DFT results

MgGa2SiN4 (space group I-42m), (110) surface, ending in MgSiN2 over N, from the bulk band edges by HSE06 -> conduction band minimum below the vacuum level 1.99 eV
GeAs2Se4 (space group R-3m, No. 166), (0001) surface plane, terminated by Se over As by r²SCAN+rVV10 -> vertical relaxation of surface selenium (negative towards the centre of the slab) -0.01 Å